Computed values

Pb on Bi's site in γ-BiB3O6 (space group P21/c) (in the growth that favours it most) was studied in r²SCAN with HSE06 band edges, where its formation energy ΔEf with the Fermi level at the center of the bandgap equals 0.19 eV.